## α-cristobalite SiO2(101) surface with 4.9 single silanol groups per nm², band of the O-H stretch of OH bonded to Si (one mode per cell) at the reacting site after the step Al-O-H* + HfCl4 → Al-O-HfCl3* + HCl (earlier: AlMe3 monomer binds at O-H and loses Me as CH4, then H2O replaces the grafted group's Me with OH, releasing CH4 (twice)), computational cell 1.6 nm² in area
DFT-PBEsol results
remark: not checked against measurements; the product may have lower forms; rough, from few k-points
I_IR per cell (in-plane, x + y): 270 km/mol